DFT results

crystal, space group, system, method, remark, result, experimental value
(31-1) Ag3IO6 surface, "C2/m, #12", -, DFT (r2SCAN), -, surface energy 0.63 J/m^2, -
AgCu4Ta3O12, P-1, -, r2SCAN+U, -, formation enthalpy -1.98 eV atom⁻¹, -
CdBe4Te5, I-4, -, r2SCAN+rVV10, -, average volume per atom 24.6 Å³/atom, -
BCo5Si2, "I4/mcm, #140", -, DFT (r2SCAN), -, magnetic moment 0.65 Bohr magnetons per atom, -
MgAgSb, F-43m, -, "r2SCAN with the gap of HSE06, with independent particles", -, film extinction coefficient at 365 nm 3.02; film refractive index at 365 nm 4.09, -
MgBeSi2As4, I-4, temperature: 300, "Boltzmann equation in PET-MAD, on a structure that the potential relaxed and DFT didn't", -, "mean phonon thermal conductivity κ_ph at 300 K from the Peierls-Boltzmann equation with a learned interatomic potential 35.61 W/(m·K); lattice thermal conductivity along the most conductive direction at 300 K from the Boltzmann transport equation with a machine-learned potential 36.59 W/(m·K); κ_L along the lowest-κ direction at 300 K (MLIP, BTE) 33.65 W/(m·K); lattice thermal conductivity anisotropy ratio κ_max/κ_min at 300 K (BTE, machine-learned potential) 1.09; mean lattice contribution to the thermal conductivity at 300 K with all elements monoisotopic (Boltzmann equation, machine-learnt potential) 35.96 W/(m·K); mode-averaged relative phonon linewidth ⟨Γ/ω⟩ (MLFF + BTE, 300 K) 0.40 %", -
AuRb, "Fm-3m, #225", -, DFT (r2SCAN), -, modulus of rigidity (G) 5 GPa; modulus of elasticity 13 GPa, -
CoCuSn2Zr2, "P-4m2, #115", temperature: 300, hybrid DFT (HSE06), -, phonon thermal conductivity along c at 300 K from Boltzmann transport calculations with the HSE06 hybrid functional 10.30 W/(m·K), -
DyMg2Ir3, P-3m1, -, DFT (PBEsol), 4f moments left out, magnetic moment 0.00 Bohr magnetons per atom, -
AgIn2, Fm-3m, -, DFT (r2SCAN), -, magnetic moment 0.00 Bohr magnetons per atom, -
LaO6SbSi, "P21/m, #11", -, DFT (r2SCAN), -, density ρ 5.28 g/cm^3; energy relative to competing phases 159 meV/atom; crystal binding energy relative to isolated atoms 5.70 eV atom⁻¹, -
B6O18SiSr3Ti2, "P-1, #2", -, DFT (r2SCAN), -, formation enthalpy -3.00 eV atom⁻¹, -
B3 AlAs, -, -, r2SCAN+rVV10, -, modulus of rigidity (G) 45 GPa; modulus of elasticity 112 GPa, "shear modulus = 44 GPa, Young's modulus = 116 GPa"
B4CoMg, "Pbam, #55", -, DFT (r2SCAN), -, density ρ 4.18 g/cm^3; energy relative to competing phases -5 meV/atom; crystal binding energy relative to isolated atoms 5.43 eV atom⁻¹; density of states at the Fermi energy 0.12 per eV per atom, -
ZnAl2SnAs4, I-4, -, DFT (r2SCAN), -, density ρ 4.65 g/cm^3; energy relative to competing phases 5 meV/atom; crystal binding energy relative to isolated atoms 3.35 eV atom⁻¹, -
CuBe2AlS4, I-4, -, HISS, -, calculated HISS band gap 3.93 eV; calculated E_g^dir − E_g (HISS) 0.00 eV, -